DFT results

We ran transition-state theory on optB88-vdW//r2SCAN+rVV10 on the reaction Hf(NMe2)4 → C8H23HfN4* + H* (by C-H scission; Hf(NMe2)4 = tetrakis(dimethylamido)hafnium) at a full inhibitor layer of ethanol (bound by EtOH → C2H5O* + ½ H2; 5.9 per nm²) on clean Mo(110) (1.54 nm² periodic slab, gas held at 10 Pa) (remark: not checked against measurements; an unconfirmed saddle; assumes that the H is carried off; with estimated vibrations) and found that its log10 of the net rate per site in s⁻¹, ignoring competing reactions (150 °C) is -16.7, its log10 of the net rate per site in s⁻¹, ignoring competing reactions (250 °C) is -14.7 and its log10 of the net rate per site in s⁻¹, ignoring competing reactions (350 °C) is -13.3.

We ran r2SCAN+rVV10 on the etch step *WOF + *F → WOF2(g) (the W is an adatom, and takes F from the terrace) on W(110) with 8.0×10¹⁴ cm⁻² F adsorbed on the terrace (1.13 nm² supercell) (remark: a structure isn't fully relaxed; its electronic state is in doubt; other bonds change too; the open-shell product is less sure) and found that its zero-point correction to the reaction energy (to the separated products) is -0.03 eV.

When thermal ALD of RuSi on Ru/Si-terminated CsCl-type RuSi(110) from Ru(C6H6)(chd), then SiH2I2 (doses: 10 Pa for 2 s then 100 Pa for 10 s, with 5 s purges, chd: 1,3-cyclohexadiene) is calculated with a mean-field microkinetic model on r2SCAN+rVV10//rev-vdW-DF2 (worse than guessing on published processes) (remark: this model missed its lab check; growth from the precursor alone may be false; the model has no sink for the precursor's carbon, so any that stays limits growth; some by-products' volatility is assumed; self-limited growth, off the film's composition, with solid SiC favoured), the net Ru growth per cycle (400 °C) is 0.26 atoms/nm² and the net Si growth per cycle (400 °C) is 0.40 atoms/nm².

When the AlHF adsorbate on the Al/Ir-terminated IrAl(110) facet is calculated with RPBE//rev-vdW-DF2 (remark: the same calculation in rev-vdW-DF2 missed its lab check; a bond is so stretched that an adsorbate may be little more than its pieces), the formation energy (against Al(s) and HF(g)) is -3.23 eV.